3C-SiC (F-43m, No. 216), N_C defect, defect charge +1, concentration 1e20 cm⁻³, carrier-phonon scattering not included
functional: PBEsol (partly with r2SCAN force constants) + T-matrix and Boltzmann transport
remark: the same calculation in r2SCAN missed its lab check on dopants that give free carriers; the defect's scattering is probably a little low; the change in the bonds probably reaches beyond the atoms calculated
phononic thermal conductivity k_ph at 200 K: 866 W/mK
phononic thermal conductivity k_ph at 400 K: 313 W/mK
phononic thermal conductivity k_ph at 600 K: 189 W/mK

iron–indium neutral-atom pair in isolation, lowest state found, classical two-body scattering using the repulsive portion of V(R), COM collision energy
functional: scalar-relativistic CCSD(T)
remark: not checked against measurements; less sure, as one determinant describes the pair poorly
σ_m at 100 eV: 4.44 Å²
σ_m at 300 eV: 2.71 Å²